[DFT-PBE] Ge2SnSiO8 [P-1]: average bond length from Sn to its 6 closest atoms = 2.049 Å
[DFT (LDA)] Hf2SnGeO8 [Immm]: average bond length from Sn to its 6 closest atoms = 2.059 Å